Simulation summary

DFT (r2SCAN) run on CoCuIrTa (space group F-43m, No. 216) finished: permittivity at 633 nm (ε1) = 6.4, permittivity at 633 nm (ε2) = 22